Computed values

formula	symmetry	method	remark	ΔE_f [eV per atom]	measured
Mn3 W1	Fm-3m, no. 225	DFT (PBEsol)	-	0.06	-
Mo1 Si6 W2	Fmmm, no. 69	DFT (PBEsol)	-	-0.50	-
Al1 Ga1 O3	R32, no. 155	DFT (r2SCAN)	-	-2.72	-
Ag4 Cs3 K1 Te8 Ti2	Amm2, no. 38	DFT (PBEsol)	-	-0.70	-
S2 Ta1 Te2 Ti1	C2/m, no. 12	MACE-MPA-0 (machine-learned potential)	doubtful: it includes the strain energy of another functional's geometry	-0.80	-
Co2 Ni8 Pd1 Pt1	Pm, no. 6	DFT (PBE)	-	0.00	-
Al1 As6 Ga3 In2	C2, no. 5	rSCAN	doubtful: it includes the strain energy of another functional's geometry	-0.45	-
O5 P1 Ta1	P4/nmm, no. 129	MACE-MPA-0 (machine-learned potential)	-	-2.76	-
Ba1 O6 Sn1 Sr1 Ti1	I-4, no. 82	SevenNet-l3i5+D3(BJ) (machine-learned potential)	-	-2.77	-
Al3 As3 Ga2 Sb2	R3m, no. 160	DFT (PBEsol)	-	-0.22	-
tellurite (TeO₂)	-	revPBE+D3(BJ)	doubtful: it includes the strain energy of another functional's geometry	-0.91	formation enthalpy -77.1 kcal/mol (tellurite)
GaAlS3	R-3	revPBE+D3(BJ)	-	-0.98	-